In$_4$P$_2$AsSb (I$\bar{4}$) by r2SCAN -> polycrystalline transverse sound velocity 2.384 km s⁻¹, Debye temperature from elastic constants 258.8 K